Co(CH3C(O)CC(CH3)O)(acac) adsorbed on Co/Si-terminated CoSi2(110), acac: acetylacetonate; rev-vdW-DF2 (remark: this method missed its lab check); formation energy (against Co(s), CH4(g), H2O(g) and H2(g)): 9.12 eV
C2H5 abstraction from adsorbed Al(C2H5)2(Cp), giving Al(C2H5)(Cp)* + C2H5*, on Al/Ir-terminated IrAl(110); harmonic transition-state theory on RPBE//rev-vdW-DF2 (remark: an adsorbate's ring lies on the surface, and has nearly left its metal); log10 of the forward rate constant in s⁻¹ (200 °C): 9.5; log10 of the forward rate constant in s⁻¹ (300 °C): 10.2; log10 of the forward rate constant in s⁻¹ (400 °C): 10.7; log10 of the backward rate constant in s⁻¹ (300 °C, per site at unit coverages): 4.7
InGaZnO4 (#10), Mn-for-Ga substitution (MnGa), Ga and Zn ordered in rows, charge -1, spin 5/2, about Cs symmetry, nucleus: Zn with 4 O at 1.93 to 2.01 Å, 3.33 Å from the atom with the most spin, mean of 2 alike; PBEsol on HSE06 geometries; net spin on the atom (in its Voronoi cell): 0.008 electrons
TS3 for Si–O cleavage by HF in the SiO2 cluster model Si(OH)F2-OSiH3 in aqueous solution, 2 further explicit waters, etchant at 1 mol/L, associative path; at this point: Si-O breaks; ωB97M-V/SMD//B3LYP-D4; Si-O Wiberg bond order (bond to the leaving group): 0.23; intrinsic atomic orbital charge on the central Si: 2.06 e; intrinsic atomic orbital charge on the leaving O: -0.86 e
T4-type C adatom (directly above a second-layer C) with a dangling bond backed by three Si, near SiO2 on the polar faces of 4H-SiC, 0.5 Å into the amorphous SiO2 from interface 1, the Si face, (0001), of 4H-SiC against SiO2, total charge 0, reaction: among the atoms of C• + H2O, a step that breaks Si-C and O-H and forms C-H; RPBE (remark: one path at one site in one model; not checked against measurements); energy of the final state relative to the neutral dangling bond alone and H2O in the gas: -2.28 eV
amorphous mixed oxide of indium, gallium and zinc in the atomic proportions 2:1:3, O atom (neighbours Zn at 1.94 Å (which has 5 O), Zn at 2.01 Å (4 O), In at 2.21 Å (6 O), In at 2.21 Å (5 O); 3.73 Å from the defect) at an O vacancy (charge 0; the missing O was bonded to 1 Ga and 3 Zn; nearest metals Ga at 1.6 Å, Zn at 1.7 Å, Zn at 1.9 Å, Zn at 2.4 Å and Zn at 3.4 Å), spectrum broadened by 1 eV, photon energies calibrated using the experimental ZnO peak; r²SCAN with a full core hole (remark: not checked against measurements; a learned potential made the glass); peak cross-section of the O K-edge absorption (1st of 3 peaks): 0.89 Mb; peak cross-section of the O K-edge absorption (2nd of 3 peaks): 0.97 Mb; peak cross-section of the O K-edge absorption (3rd of 3 peaks): 0.38 Mb
N_Si–H complex near the SiO2/Si(001) interface (model 3), Si side of interface 1, d = 7.3 Å; TASK (remark: one site in one model; one charge is only metastable; the passivant doesn't stay bonded at the defect; the same calculation in HSE06 missed its lab check); transition level above valence band of Si (+1/0): -0.80 eV
TaB2 (P6/mmm), Fe on B's site; RPBE on r²SCAN geometries (remark: not checked against measurements); solution energy (against bulk Fe and bulk B): 0.18 eV
MgO, N–H defect pair (N_{O}–H_{i}), charge -1, spin 1/2, about Cs symmetry, nucleus: Mg with 1 H at 1.87 Å and 6 O at 2.07 to 2.19 Å, 1.87 Å from the atom with the most spin; r²SCAN on HSE06 geometries (remark: this charge is never the stable one); quadrupole coupling eQVzz/h of ²⁵Mg: -1.92 MHz; net spin on the atom (in its Voronoi cell): -0.001 electrons
ZrSi2 (Cmcm), free-standing 2.48 nm thick (010) film, 16 atomic layers, both faces Si-terminated and cut 2.14 Å above the next Zr layer, 300 K, current along [001]; PBEsol on rescaled r²SCAN geometries (remark: not checked against measurements); ballistic conductance per width: 13.5 G₀/nm; ballistic conductance per cross-sectional area: 0.427 ×10¹⁵ S/m²; ratio to the bulk's ballistic conductance per area: 1.13; ratio to the bulk's conductivity (at the same constant relaxation time): 0.971
bare GaAs (110) substrate, surface Ga atom (bonded to 2 As, and to 2 F of the adsorbate; 0.5 Å below the adsorbate-free surface's top heavy atom) beside reacted ClF3 (split into Cl (on As), F (on As) and 2 × F (on Ga)), surface coverage 0.74 nm⁻²; HSE06 ΔSCF on r²SCAN+rVV10 geometries (remark: its lab check passed, but had no case like this; other products may be lower); core-level Ga 2p3/2 binding-energy shift (relative to the substrate's own line): 0.46 eV
bixbyite In2O3, N-for-O substitution (NO), spin magnetic moments of 1 and 0 μB in charge states +2 and +1, respectively; DFT-r2SCAN (remark: one charge is never the lowest (negative U); such values missed their lab check); relaxation energy (charge +2, from the geometry of charge +1): 0.98 eV; Huang Rhys factor (charge +2, from the geometry of charge +1): 27; effective phonon energy (charge +2, along the +2/+1 configuration coordinate): 32 meV; relaxation energy (charge +1, from the geometry of charge +2): 1.13 eV; Huang Rhys factor (charge +1, from the geometry of charge +2): 30; effective phonon energy (charge +1, along the +2/+1 configuration coordinate): 33 meV
Mo atom dissolved interstitially in amorphous ZrSiO4, mean of per-cell minimum-energy sites; r²SCAN+rVV10 on r²SCAN geometries (remark: not checked against measurements; a learned potential made the glass); transition level above valence band (+5/+4): 1.61 eV; transition level above valence band (+4/+3): 2.01 eV; transition level above valence band (+3/+2): 2.07 eV; transition level above valence band (+2/+1): 3.22 eV; transition level above valence band (+1/0): 3.37 eV
monoclinic HfO2 (#14), Mn-for-Hf substitution (MnHf), charge state -2, 5 unpaired electrons, free-carrier scattering neglected, directionally averaged; PBEsol (partly with r²SCAN force constants) + T-matrix and Boltzmann transport (remark: the same calculation in r2SCAN missed its lab check on dopants that give free carriers; the defect's scattering is probably a little low; leaves out scattering by the defect's spin or reorientation; the host's anharmonic force constants fit less well than usual); threshold defect concentration (lowering the lattice thermal conductivity at 300 K by 10%): 6.4e+19 cm⁻³; threshold defect concentration (lowering the lattice thermal conductivity at 300 K by 50%): 9e+20 cm⁻³
orthorhombic Hf0.5Zr0.5O2 sandwiched between two TiN(111) electrodes with 5.6 extra O/nm², added Si atom (bonded to 4 O at 1.62 to 1.66 Å; 3.2 Å into the orthorhombic Hf0.5Zr0.5O2 from the electrode's outer plane that the polarization points away from) at Si on Zr's site (3.2 Å into the orthorhombic Hf0.5Zr0.5O2 from the electrode's outer plane that the polarization points away from) in a stack; LAK ΔSCF on r²SCAN geometries (remark: atoms' shifts narrowly missed their lab check; one small model of the interface; the oxide has a head-to-head domain wall; the oxide's binding energies are probably too high); core-level Si 2p binding energy (from the Fermi level, calibrated to one measured line): 103.59 eV
Ni(CH2CHCH2)2(g) + 11 AlH(CH3)2(g) = NiAl3(s) + 2 Al(CH2CHCH2)(CH3)2(g) + 6 Al(CH3)3(g) + (11/2) H2(g); ωB97M-V with measured sublimation enthalpies and rev-vdW-DF2's formation energy of the solid (remark: this method missed its lab check); reaction enthalpy at 298 K: -7.64 eV